α-alumina (space group R-3c), carbon–silicon defect pair (C_O–Si_Al), charge -3, atom: C with 1 Si at 1.70 Å and 3 Al at 1.88 to 1.96 Å, part of the defect; HSE06 ΔSCF on r2SCAN geometries (remark: such values missed their lab check); C 1s core-level binding energy shift relative to substitutional C on the Al site in charge state +1: -13.94 eV
bare monoclinic HfO2(001), C atom (bonded to 3 H and N; one of 6 alike) of intact adsorbed HfCp(NMe2)3, coverage 0.95 per nm²; HSE06 ΔSCF on r2SCAN+rVV10 geometries (remark: not checked against measurements; the surface is metastable, as it has a lower form; partly dissociated, with a bond stretched by over 18%; a bond of the surface opens); ΔE_B(C 1s) relative to C bound to one N and 3 H in gaseous (C5H5)Hf[N(CH3)2]3: -0.26 eV